Calculated properties

When the gas-phase dissociation Ru(iPrCp)2 → Ru(iPrCp) + iPrCp is calculated with B2GP-PLYP-D3(BJ)//ωB97X-D3(BJ) (remark: not checked against measurements), the D_0 is 6.38 eV.

We ran ωB97M-V//ωB97X-D3(BJ) on gaseous Ni(OH) (name: hydroxonickel) and found that its Ni 3d component of the MO emptied upon vertical ionization is 66 %, its Ni 4s component of the MO emptied upon vertical ionization is 30 % and its root-mean-square orbital radius r_rms of the electron removed by vertical ionization is 1.1 angstrom.

When the reaction Al(iPr-amd)(CH3)* → Al(iPr-amd)* + CH3* on Cu(111) (iPr-amd: N,N'-diisopropylacetamidinate) is calculated with rev-vdW-DF2 (remark: this method missed its lab check), the reaction barrier measured from the adsorbed reactant is 0.65 eV.

We ran HSE06 on r²SCAN geometries on SiO2 (P3121) (α-quartz structure, in tension along [2-1-10], other stresses relaxed) (remark: past the first instability in r2SCAN; on a coarse k-mesh that may miss the band edges) and found that its Eg at the highest stress reached with r2SCAN is 3.61 eV.